DFT results

When orthorhombic BaV2O6 (barium metavanadate) (space group Pnma) is calculated with r2SCAN, the total magnetic moment per atom is 0.0 μB/atom. When trigonal InLi3O3 (space group P-31c) is calculated with r2SCAN, the compression modulus is 106 GPa. When the (11-1) surface of PN9S (space group P21/c) is calculated with r2SCAN+rVV10, the surface energy per unit area is 0.1 J/m². When a tetragonal Ni2Sc2Sn(201) slab (space group P4/mbm) (spin-restricted) is calculated with r2SCAN, the surface energy per unit area is 1.3 J/m². When orthorhombic O5TiTm2 (space group Pnma) is calculated with r2SCAN, the modulus of rigidity is 77 GPa and the Young's modulus of elasticity is 200 GPa. When monoclinic Ge2KLuO6 (space group C2/c) is calculated with r2SCAN, the modulus of rigidity is 48 GPa and the Young's modulus of elasticity is 123 GPa. We ran the study of doping limits (r2SCAN+rVV10, against HSE06's band edges) on orthorhombic GeTe4Zr (space group Cmc21) and found that its n-type doping limit below the CBM is -0.31 eV and its p-type dopability limit above the valence band edge is -0.62 eV. We ran r2SCAN+D4 on LaCCl (space group C2/m) and found that its ρ_calc is 4.41 g/cm3, its decomposition energy ΔEd (compound minus competing phases) is 27 meV/atom and its density of states at the Fermi level is 0.35 per eV per atom.